Calculated properties

* (2×1)-reconstructed Si(100) surface with each dimer atom capped by a single H, band of the Si-Cl stretch of Cl bonded to Si (mixed with the motion of the slab's own bonds; one mode per cell) at the reacting site after the step Si-H* + HfCl4 → Si-Cl* + HfHCl3, 1.2 nm² cell: r2SCAN+rVV10 (remark: the product may have lower forms) ⟨d⟩ of the stretching bonds 2.083 angstrom, Cartesian IFC between the bonded atoms in the bond direction 13.2 eV/Å²
* SiO₂ (amorphous, surface OH: 4.1 nm⁻²), band of the Si-O stretch of O bonded to Hf and Si (mixed with the Si-O stretch of OH bonded to Si; motion of the slab's own bonds; one mode per cell) at the reacting site before the step O-H* + O-Hf(C5H5)(NMe2)2* → (O)2Hf(C5H5)(NMe2)* + HNMe2 (earlier: HfCp(NMe2)3 binds at O-H and loses NMe2 as HNMe2), 1.5 nm² cell: r2SCAN+rVV10 (remark: one small patch, and a learned potential made the glass) ⟨d⟩ of the stretching bonds 1.613 angstrom, Cartesian IFC between the bonded atoms in the bond direction 26.0 eV/Å², share of the assigned vibration in the band 42 %
* Ge(100)-(2×1), with one OH and one H on each dimer, and every OH on the same side of the row, band of the symmetric C-H stretch of CH3 bonded to N (mixed with the C-H stretch of CH2 bonded to C and N; 3 modes per cell) at the reacting site after the step O-H* + Hf(NEtMe)4 → O-Hf(NEtMe)3* + HNEtMe, 1.3 nm² cell: r2SCAN+rVV10 (remark: the product may have lower forms) ⟨d⟩ of the stretching bonds 1.101 angstrom, Cartesian IFC between the bonded atoms in the bond direction 27.4 eV/Å², share of the assigned vibration in the band 74 %
* AlN(0001) with NH₃ on one quarter of the topmost Al atoms and NH₂ on all the others, band of the Al-N stretch of NH2 bonded to Al (mixed with the motion of the slab's own bonds; the higher in wavenumber of 2 such; one mode per cell), 1.0 nm² cell: PBEsol (remark: the slab has an unscreened polarization field) ⟨d⟩ of the stretching bonds 1.868 angstrom
* β-Si₃N₄(0001) with surface densities of 6.0 nm⁻² for NH₂ and 6.0 nm⁻² for NH, band of the antisymmetric C-H stretch of CH3 bonded to Si (4 modes per cell) at the reacting site after the step N-H* + SiMe3(NMe2) → N-SiMe2(NMe2)* + CH4, 1.5 nm² cell: rev-vdW-DF2 (remark: the product may have lower forms) ⟨d⟩ of the stretching bonds 1.103 angstrom
* hydroxylated m-HfO₂(1̄11) surface (OH coverage: 2.3 nm⁻² terminal, 2.3 nm⁻² bridging), band of the O-H stretch of hydrogen-bonded OH bonded to two Hf (the higher in wavenumber of 2 such; one mode per cell) at the reacting site after the step O-H* + Hf(OMe)4 → O-Hf(OMe)3* + MeOH, 1.3 nm² cell: PBEsol (remark: the product may have lower forms) ⟨d⟩ of the stretching bonds 0.998 angstrom
* hydroxylated monoclinic ZrO₂(1̄11) slab carrying 4.5 bridging OH groups per square nanometer, band of the O-H stretch of OH bonded to two Zr (5 modes per cell) at the reacting site before the step O-H* + HfCl4 → O-HfCl3* + HCl, 1.3 nm² cell: r2SCAN+rVV10 ⟨d⟩ of the stretching bonds 0.964 angstrom, Cartesian IFC between the bonded atoms in the bond direction 48.3 eV/Å²
* hydroxyl-terminated beta-Ga₂O₃(010) with 5.8 terminal and 5.8 bridged OH per nm², band of the Ga-O stretch of OH bonded to Ga (the 3rd highest in wavenumber of 3 such; 2 modes per cell), 1.4 nm² cell: r2SCAN+rVV10 ⟨d⟩ of the stretching bonds 1.900 angstrom